crystal; symmetry; method; result
FeGeOS; No. 29; DFT (r2SCAN); "average Fe vibrational frequency ω_av 159 cm⁻¹; average Ge vibrational frequency ω_av 162 cm⁻¹; average O vibrational frequency ω_av 368 cm⁻¹; average S vibrational frequency ω_av 233 cm⁻¹"
ordered Mg0.5Cd0.5S; No. 115; DFT (r2SCAN); "average Mg vibrational frequency ω_av 257 cm⁻¹; average Cd vibrational frequency ω_av 99 cm⁻¹; average S vibrational frequency ω_av 243 cm⁻¹"
CdBe2Se3; No. 43; DFT (r2SCAN); "average Cd vibrational frequency ω_av 109 cm⁻¹; average Be vibrational frequency ω_av 433 cm⁻¹; average Se vibrational frequency ω_av 161 cm⁻¹"
SrSc3(BO3)4; No. 155; DFT (r2SCAN); "average Sr vibrational frequency ω_av 119 cm⁻¹; average Sc vibrational frequency ω_av 239 cm⁻¹; average B vibrational frequency ω_av 851 cm⁻¹; average O vibrational frequency ω_av 466 cm⁻¹"
Dy3WO6(BO3); No. 173; DFT (r2SCAN); "average Dy vibrational frequency ω_av 134 cm⁻¹; average W vibrational frequency ω_av 204 cm⁻¹; average B vibrational frequency ω_av 924 cm⁻¹; average O vibrational frequency ω_av 471 cm⁻¹"
triniobium octachloride; No. 164; r2SCAN+rVV10; "average Nb vibrational frequency ω_av 216 cm⁻¹; average Cl vibrational frequency ω_av 220 cm⁻¹"
Ag3F4; No. 176; DFT (r2SCAN); "average Ag vibrational frequency ω_av 98 cm⁻¹; average F vibrational frequency ω_av 189 cm⁻¹"
Y3ScS6; P21/m; DFT (r2SCAN); "average Y vibrational frequency ω_av 145 cm⁻¹; average Sc vibrational frequency ω_av 203 cm⁻¹; average S vibrational frequency ω_av 235 cm⁻¹"
Cu2ZnSiTe2Se2; No. 42; DFT (r2SCAN); "average Cu vibrational frequency ω_av 125 cm⁻¹; average Zn vibrational frequency ω_av 130 cm⁻¹; average Si vibrational frequency ω_av 323 cm⁻¹; average Te vibrational frequency ω_av 123 cm⁻¹; average Se vibrational frequency ω_av 154 cm⁻¹"
Ca3YTi4O12; No. 6; r2SCAN+U; "average phonon frequency ⟨ω⟩ 336 cm⁻¹; θ_D (from mean phonon frequency) 644 K; largest phonon band gap 0 cm⁻¹; E_ZPE 62.5 meV/atom; gravimetric heat capacity at constant volume (298 K) 0.667 J/(g K)"
Li2FeF5; C2/c; r2SCAN+U; "average Li vibrational frequency ω_av 346 cm⁻¹; average Fe vibrational frequency ω_av 275 cm⁻¹; average F vibrational frequency ω_av 291 cm⁻¹"
CaCoOS; P63mc; DFT (r2SCAN); "average Ca vibrational frequency ω_av 202 cm⁻¹; average Co vibrational frequency ω_av 192 cm⁻¹; average O vibrational frequency ω_av 393 cm⁻¹; average S vibrational frequency ω_av 253 cm⁻¹"